## H-terminated Si(001)-2×1 (except at the reaction site), reaction SnH2* → Sn* + H2(g) (elimination from an adsorbed fragment; the group's H leaves with one of its own H atoms) bridging neighbouring atoms of two dimers in one row (Si and Si), in-plane supercell area of 2.36 nm²
HSE06-D3(BJ)//r2SCAN+rVV10 with a ωB97M-V cluster correction results
remark: not checked against measurements; includes a rearrangement after desorption
energy cost of releasing the product molecule from the surface into the gas phase: -0.23 eV

## α-cristobalite SiO2(101) with 4.9 single silanols per nm², etch step (*O)3SiCl + HF(g) + H2O(g) → (*O)2SiClF + *OH + H2O(g) (HF breaking the Si-O back bond, with H2O as the proton's relay), 1.63 nm² cell
rev-vdW-DF2//r2SCAN+rVV10 results
remark: not checked against measurements; a better way to the gas may need less
energy required to desorb the volatile reaction product: 0.47 eV